First-principles data

formula; symmetry; system; method; remark; result
monoclinic HfO2; P21/c; point defect Au_Hf, total spin moment of 1 μB in the -4 charge state and 0 μB in the -5 charge state; hybrid DFT (HSE06); "it has rearranged away from the named sites; one charge is never the lowest (negative U); an unsure charge correction; such barriers missed their lab check, and real ones can be far lower"; "classical barrier for electron capture at charge state -4 (configuration-coordinate diagram) 0.00 eV; Marcus barrier for electron capture in charge state -4 0.01 eV"
wz-Al0.67Sc0.33N with a cation-site La concentration of 16.7%; -; (0001) film, in-plane biaxial strain -1%, a single quasi-random Al24Sc16La8N48 configuration, best (lowest) unconstrained path found for reversing P in 48 f.u.; HSE06 on r2SCAN+rVV10 geometries; -; computed bandgap (at the transition state) 3.35 eV
the aqueous half-reaction [CeF4(H2O)4] + e⁻ ⇌ [CeF4(H2O)2]⁻ + 2 H2O; -; -; ωB97M-V/C-PCM//B3LYP-D4 with no outer waters and a literature proton hydration energy; the same calculation in ωB97M-V/SMD missed its lab check; E⁰ vs. standard hydrogen electrode 0.52 V
Sc-doped wurtzite Zn0.67Mg0.33O with Sc on 4.17% of cation sites and charge-compensating vacancies on 2.08% of cation sites; -; zero pressure, one Zn29Mg16Sc2O48 SQS; r2SCAN+rVV10; -; "mean BEC of O perpendicular to c -1.98 e; mean Z*_33 of O (3 ∥ c) -2.05 e"
electron-impact dissociative attachment of NiPr gas forming (CH3)2CN and H⁻; -; parent molecule: isopropylnitrene; r2SCAN-D4//ωB97X-D3(BJ); not checked against measurements; thermodynamic threshold energy at 0 K 0.49 eV
hydrogen interstitial (H_i) in amorphous In-Zn oxide with In:Zn = 1:1; -; averaged over sites; DD-PBE0 + transition-state theory with r2SCAN prefactors; "a learned potential made the glass; not checked against measurements; only 6 of 28 sites gave a value; in r2SCAN it would probably ionise first at some sites; a larger cell would probably lower r2SCAN's barrier at most sites"; "log10(k/s⁻¹) for the lowest-barrier M–H → hydroxyl conversion at 100 °C, q = -1 2.1; log10(k/s⁻¹) for the lowest-barrier M–H → hydroxyl conversion at 250 °C, q = -1 5.2; log10(k/s⁻¹) for the lowest-barrier M–H → hydroxyl conversion at 400 °C, q = -1 7.0"
hydrogen-covered (000-1) face of 4H-SiC with bilayer-height steps; -; "band of the Si-H stretch of SiH bonded to three C (2 modes per cell) at the reacting site before the step H* + H* → H2(g) (at two neighbouring atoms of a step's edge (Si-H and Si-H); with very narrow terraces), supercell cross-section 2.6 nm²"; DFT-PBEsol; -; ⟨d⟩ of the stretching bonds 1.512 angstrom
two-atom system of uncharged Na and Pt in free space; -; lowest-energy electronic state found; scalar-relativistic r2SCAN; -; gap from the lowest to the next electron configuration found with the atoms 2.2 Å apart 0.25 eV
NH2 adsorbed on the Ir(111) surface; -; -; RPBE//rev-vdW-DF2; the same calculation in rev-vdW-DF2 missed its lab check; formation energy referenced to gas-phase NH3 and H2 0.08 eV
the aqueous equilibrium [Cu(H2O)6]²⁺ + C2H4O7P2⁴⁻ ⇌ [Cu(C2H5O7P2)(OH)(H2O)2]²⁻ + 3 H2O; -; ligand, in any protonation state: 1-hydroxyethane-1,1-diphosphonate; ωB97M-V/C-PCM//B3LYP-D4 with no outer waters; the same calculation in ωB97M-V/SMD missed its lab check; log10 of the association constant at 25 °C 52.0
tetragonal ZrO2; -; point defect C_Zr, atoms exchanged with reservoirs of the pure elements; rev-vdW-DF2 with HSE06 band edges; not checked against measurements; "E_form (E_F at midgap) 8.91 eV; preferred defect charge q with the electron chemical potential at mid-gap 0.00 e"
tetragonal P4mm BaTiO3(001) ferroelectric capacitor with Ir(001) electrodes under short-circuit boundary conditions; -; 17 cation planes thick, ending in BaO, fcc Ir strained to fit the film, abrupt single-domain model; LDA on r2SCAN+rVV10 geometries; "the same calculation in HSE06 missed its lab check; carriers spilled into the film in r2SCAN+rVV10, so barriers and fields reflect a pinned band edge, not the interface"; "electron barrier Φ_e at the interface with negative bound polarization charge -0.29 eV; n-type SBH (polarization into the interface) 0.50 eV; Φ_p (P pointing away from the interface) 2.08 eV; hole SBH at the interface on the head side of the polarization vector 1.30 eV"
gas-phase dissociative ionization e⁻ + YH(OMe)2 → YH(OMe)⁺ + OCH3 + 2 e⁻; -; -; ωB97M-V//ωB97X-D3(BJ); not checked against measurements; thermodynamic threshold energy at 0 K 10.63 eV
amorphous phase of In-Ga-Zn-O with 3:1:2 cation stoichiometry; -; O atom (bonded to 1 In, 1 Ga and 1 Zn at 1.83 to 2.07 Å), quenched sample no. 1, free of defects; DFT (r2SCAN); "such values missed their lab check; a learned potential made the glass"; "electric quadrupole coupling constant C_Q of the O-17 nucleus 4.94 MHz; asymmetry parameter of the nuclear quadrupole interaction 0.53"
amorphous InGaZnO4 of low density (5.24 g/cm³); -; "O atom (neighbours Ga at 1.90 Å (which has 4 O), Zn at 1.96 Å (4 O), Zn at 2.08 Å (3 O), In at 2.23 Å (5 O); 2.67 Å from the defect) at interstitial H (charge -1; as H on metal; nearest metals Zn at 1.6 Å, Zn at 1.7 Å, Ga at 3.0 Å, In at 3.1 Å and Zn at 3.1 Å)"; LAK on r2SCAN geometries; "such values missed their lab check; a learned potential made the glass; usually not the lowest form at this charge; includes a lasting rearrangement of the glass"; "electric quadrupole coupling constant C_Q of the O-17 nucleus 2.33 MHz; asymmetry parameter of the nuclear quadrupole interaction 0.66"
loss of O⁻ from gaseous VO(OH)2⁻ to give V(OH)2; -; -; ωB97M-V//ωB97X-D3(BJ); "not checked against measurements; unsure, as CCSD(T) disagrees"; ΔE of dissociation at 0 K 5.64 eV